* ZnK2Rb2As2 (space group R-3m, no. 166): r2SCAN+rVV10 number of electrons in occupied 4p states per Rb atom 6.0, occupied Rb 4p band center relative to the valence band maximum -11.84 eV, number of electrons in occupied 3p states per K atom 6.0, occupied K 3p band center relative to the valence band maximum -14.44 eV, number of electrons in occupied 3d states per Zn atom 10, occupied Zn 3d band center relative to the valence band maximum -6.68 eV
* SrS3O9 (space group P21, no. 4): r2SCAN number of electrons in occupied 3p states per S atom 1.6, occupied S 3p band center relative to the valence band maximum -5.53 eV, number of electrons in occupied 2p states per O atom 4.8, occupied O 2p band center relative to the valence band maximum -2.84 eV
* Ca3Ag3Au (space group R-3): r2SCAN number of electrons in occupied 4d states per Ag atom 9.9, DOS-weighted average of E − EF over occupied Ag 4d states -5.02 eV, number of electrons in occupied 5d states per Au atom 9.8, DOS-weighted average of E − EF over occupied Au 5d states -4.84 eV
* SnSc2K2S6 (space group C2/m, no. 12): r2SCAN+rVV10 number of electrons in occupied 3p states per K atom 6.0, occupied K 3p band center relative to the valence band maximum -13.00 eV, number of electrons in occupied 3d states per Sc atom 1.5, number of electrons in occupied 5s states per Sn atom 1.1, occupied Sn 5s band center relative to the valence band maximum -7.60 eV, number of electrons in occupied 5p states per Sn atom 2.0
* PdZr3Sb7 (space group Pnma, no. 62): r2SCAN number of electrons in occupied 5p states per Sb atom 3.4, DOS-weighted average of E − EF over occupied Sb 5p states -3.16 eV
* InMgKAs2 (space group C2/m, no. 12): r2SCAN+rVV10 number of electrons in occupied 3p states per K atom 6.0, occupied K 3p band center relative to the valence band maximum -14.25 eV, number of electrons in occupied 5s states per In atom 1.1, occupied In 5s band center relative to the valence band maximum -5.74 eV, number of electrons in occupied 5p states per In atom 1.8, number of electrons in occupied 4s states per As atom 1.7
* Cr2GeVS6 (space group R3, no. 146): r2SCAN number of electrons in occupied 3d states per Cr atom 4.7, occupied Cr 3d band center relative to the valence band maximum -2.82 eV, number of electrons in occupied 4s states per Ge atom 1.4, occupied Ge 4s band center relative to the valence band maximum -9.38 eV, number of electrons in occupied 4p states per Ge atom 2.1, number of electrons in occupied 3d states per V atom 3.7
* (NH4)2Zn5(HPO3)6·4H2O (space group P-1, no. 2): r2SCAN+rVV10 number of electrons in occupied 2p states per N atom 4.2, occupied N 2p band center relative to the valence band maximum -6.78 eV, number of electrons in occupied 1s states per H atom 0.6, occupied H 1s band center relative to the valence band maximum -5.44 eV, number of electrons in occupied 3d states per Zn atom 9.9, occupied Zn 3d band center relative to the valence band maximum -3.63 eV